With rev-vdW-DF2, we obtain for adsorbed BH2 on Me-amd-precovered (2.5 nm⁻²) Rh(111) (1.57 nm² cell, Me-amd: N,N'-dimethylacetamidinate) (remark: this method missed its lab check on clean surfaces) an E_f (vs. BH3(g), H2(g)) of -2.30 eV.